Calculated properties

compound	symmetry	case	method	remark	result
thiourea (thiocarbamide) phase VI	-	at 3 GPa	rVV10	-	hole effective mass (harmonic mean over directions) 1.661 m_0
barium copper titanium sulfide BaCu2TiS4	#23	at 4.5 GPa	AM05	-	hole effective mass (harmonic mean over directions) 0.325 m_0
lead cadmium zinc selenide PbCdZn2Se4	#156	-	DFT (PBEsol)	-	hole effective mass (harmonic mean over directions) 0.626 m_0
tristrontium tungstate (Sr3WO6)	#12	+2% biaxial strain in the (010) plane	MVS	-	hole effective mass (harmonic mean over directions) 2.400 m_0
Mg4 S1 Se4 Zn1	#1	-	DFT (PBEsol)	-	hole effective mass (harmonic mean over directions) 0.474 m_0
Hf3 Pt1 S6 Se2	#12	-	rev-vdW-DF2	-	hole effective mass (harmonic mean over directions) 0.295 m_0
Zr3SiO8	I-42m	-	vdW-DF2	-	hole effective mass (harmonic mean over directions) 2.426 m_0
Cl1 Cs6 F1 H4	#12	-	HSE06 hybrid DFT	doubtful	hole effective mass (harmonic mean over directions) 1.742 m_0
rubidium scandium thallium selenide RbSc2TlSe4	#187	on the lattice of RbY2TlSe4	DFT (PBEsol)	-	hole effective mass (harmonic mean over directions) 0.546 m_0
post-aragonite calcium carbonate	#59	-	DFT (PBEsol)	doubtful	hole effective mass (harmonic mean over directions) 1.345 m_0
MgTiN2	P3m1	-	TASK	doubtful	hole effective mass (harmonic mean over directions) 0.520 m_0
yttrium indium nitride Y5InN6	#10	-	r2SCAN meta-GGA	-	hole effective mass (harmonic mean over directions) 0.450 m_0
lithium gallium diselenide (LiGaSe2)	#115	-	PBEsol+D3(BJ)	doubtful	hole effective mass (harmonic mean over directions) 0.424 m_0
silver tin tungsten oxide Ag2SnWO6	#146	-	DFT (PBEsol)	doubtful	hole effective mass (harmonic mean over directions) 2.611 m_0
zirconium tin platinum sulfide ZrSn2PtS8	#156	+1% uniaxial strain along [1-100]	r²SCAN+rVV10	-	hole effective mass (harmonic mean over directions) 2.097 m_0; energy difference ΔE with respect to the unstrained lattice 0.906 meV/atom; axial stress under uniaxial loading (tensile positive) 1.382 GPa
C5H6IN3O2	#19	at 2 GPa	DFT-LDA	doubtful	hole effective mass (harmonic mean over directions) 6.022 m_0
At1 Br2 I1	#36	at 2 GPa	HSE06+D3(BJ)	doubtful	hole effective mass (harmonic mean over directions) 1.148 m_0
tin gallium sulfide SnGa4S7	#7	+2% biaxial strain in the (001) plane	r2SCAN meta-GGA	-	hole effective mass (harmonic mean over directions) 1.721 m_0; energy difference ΔE with respect to the unstrained lattice 4.287 meV/atom; direction-averaged in-plane stress σ_ip (positive for tension) 1.585 GPa
NaBeSb	P4/nmm	on the lattice of NaBeAs	TASK	-	hole effective mass (harmonic mean over directions) 0.251 m_0
Ba1 Hf1 O8 Sb2	#12	-	HSE06 hybrid DFT	doubtful	hole effective mass (harmonic mean over directions) 3.754 m_0
hafnium zirconium palladium sulfide HfZrPdS6	#1	+2% biaxial strain in the (010) plane, other dimensions held	WC	-	hole effective mass (harmonic mean over directions) 0.791 m_0
B2S2O9	C2	-	MS1	doubtful	hole effective mass (harmonic mean over directions) 3.018 m_0
Ge1 Li2 Lu2 Pd2 Si1	#160	-	mTASK	-	hole effective mass (harmonic mean over directions) 0.178 m_0
Al6 As7 B1	#160	+0.75% biaxial strain in the (0001) plane	DFT (PBEsol)	doubtful: the gap is so narrow that the bands may be inverted	hole effective mass (harmonic mean over directions) 0.164 m_0
CaSnC2O6	R-3	+3% biaxial strain in the (0001) plane, other dimensions held	MGGAC	-	hole effective mass (harmonic mean over directions) 2.862 m_0
ordered Na0.8Li0.2I	#166	-2% biaxial strain in the (11-20) plane	r2SCAN meta-GGA	-	hole effective mass (harmonic mean over directions) 0.861 m_0; energy difference ΔE with respect to the unstrained lattice 2.832 meV/atom; direction-averaged in-plane stress σ_ip (positive for tension) -0.740 GPa
diindium trioxide (In2O3)	#12	-1.5% biaxial strain in the (001) plane	r2SCAN meta-GGA	doubtful	hole effective mass (harmonic mean over directions) 1.167 m_0
ordered W0.25Mo0.75Se2	#187	-3% biaxial strain in the (0001) plane	r²SCAN+D3(BJ)	doubtful	hole effective mass (harmonic mean over directions) 0.702 m_0
Ga7 In1 S3 Se5	#156	-4.5% biaxial strain in the (0001) plane, other dimensions held	rev-vdW-DF2	-	hole effective mass (harmonic mean over directions) 0.347 m_0; energy difference ΔE with respect to the unstrained lattice 41.26 meV/atom; direction-averaged in-plane stress σ_ip (positive for tension) -6.508 GPa
scandium aluminum chloride ScAlCl6	-	2D sheet	DFT-LDA	doubtful	hole effective mass (harmonic mean over directions) 0.949 m_0
Ag1 C2 Li1 N2	#166	-	DFT (PBEsol)	-	hole effective mass (harmonic mean over directions) 1.786 m_0; polycrystalline shear modulus in the Voigt-Reuss-Hill approximation 9.62 GPa; modulus of elasticity (Hill average) 26.33 GPa; second-order elastic constant C11 38.34 GPa; second-order elastic constant C12 13.75 GPa
C4H7BrINTe2	#9	-	DFT (PBEsol)	-	hole effective mass (harmonic mean over directions) 2.260 m_0